DFT results

[r2SCAN] Rh (fcc) sigma-9 (221)[11̄0] symmetric tilt boundary containing Cl, most stable interstitial site, one solute atom per 0.87 nm² (remark: this method missed its lab check): segregation energy from a substitutional site in bulk Rh (negative if bound) = -0.60 eV